Simulation summary

Calculations on PtCo2RuSi2 (P4mm) with PBEsol yield a volume of 11.8 Å³ per atom.

With PBEsol, we obtain for Sc5GeS5 (C2/m) a volume of 19.1 Å³ per atom.

Calculations on Sc4CSeS2 (I4/mmm) with BEEF-vdW yield a volume of 17.5 Å³ per atom.

Calculations on Pd2PtTi (P4/mmm) with HSE06 yield a volume of 14.7 Å³ per atom.

Calculations on MnMoV4Nb2 (Cmmm) with SevenNet-0 (machine-learned potential) yield a volume of 14.5 Å³ per atom.

Calculations on Sc3CoIn2 (P4/mmm) with PBEsol yield a volume of 19.3 Å³ per atom.

Calculations on NiPtAgCuAl4 (Pmm2) with PBEsol yield a volume of 14.0 Å³ per atom.

With PBEsol, we obtain for Sn4Hg2Se2STe3 (Pm) a volume of 29.6 Å³ per atom.

With PET-OMAD-S (machine-learned potential), we obtain for Zn2Hg3SeTe4 (Imm2) a volume of 30.6 Å³ per atom.

Calculations on Zn2Cd2S3Se (P3m1) with r²SCAN yield a volume of 23.2 Å³ per atom.

With r²SCAN, we obtain for Mg2La3Pt2AuIn (Amm2) a volume of 24.1 Å³ per atom.

Calculations on AuCuRb2Br6 (I4/mmm) with r²SCAN yield a volume of 31.5 Å³ per atom.

With PET-MAD-S 1.6 (machine-learned potential), we obtain for Pd2LaBaP2 (C2/m) a volume of 22.7 Å³ per atom.

With PBEsol, we obtain for TaTi3C3 (Cmcm) a volume of 11.4 Å³ per atom.

With HSE06, we obtain for Pb4SSe3 (P21/m) a volume of 28.7 Å³ per atom.

With WC, we obtain for Cu2PdAgHf2 (I4/mmm) a volume of 15.8 Å³ per atom.